r2SCAN+SOC predicts that the (1 0 0) surface plane of tetragonal lanthanum ruthenium germanide LaRu₂Ge₂ [I4/mmm] (8.5 Å slab) has a density of states within about 0.2 eV of the Fermi level of 0.822 states/eV per atom.
DFT-PBEsol predicts that Mg2STe [R3m] has an energy of formation of -1.06 eV per atom.